Computed values

* ordered Hf₁.₅Zr₀.₅CN (C2/m), +2.4% biaxial strain in the (001) plane: DFT-PBE DOS near E_F (about ±0.2 eV) 0.244 states/eV per atom, energy difference ΔE with respect to the unstrained lattice 22.64 meV atom⁻¹, average in-plane stress (tensile positive) 11.88 GPa
* ScPb₂NbO₆ (P4/mmm): DFT-r2SCAN (remark: doubtful) electron effective mass m* 0.47 m_0
* RbLaTi₂S₆ (P4/mmm): SCAN DOS near E_F (about ±0.2 eV) 0.127 states/eV per atom
* Ge5Sn3 (P3m1): DFT-PBE unit-cell edge length a 4.309 Å, c lattice constant 14.12 Å, mass density 5.261 g/cc, average nearest-neighbor distance 2.583 Å, shortest Sn–X distance (X in the first shell) 2.656 Å, longest Sn–X distance (X = first-shell neighbor) 2.880 Å
* BaAl4Si3 (P4/mmm): PET-MAD-S 1.6 (machine-learned potential) stiffness matrix element C44 19.86 GPa, VRH Poisson's ratio 0.319, isotropic aggregate V_P 4.931 km s⁻¹, isotropic aggregate V_S 2.542 km s⁻¹, θ_D^el 305.2 K
* PbCl₂ (lead dichloride), free-standing 2D crystal, +3% biaxial strain in its plane: DFT-HSE06 calculated band gap E_g 3.94 eV
* HfVTi2O8 (Cmm2), +1% biaxial strain in the (100) plane: optB86b-vdW largest single-site spin moment (m_max) 0.903 μB
* R8 elemental tin: DFT-r2SCAN bulk modulus K 40 GPa [lab value: Sn (I41/amd): bulk modulus = 54.2 GPa (isothermal)]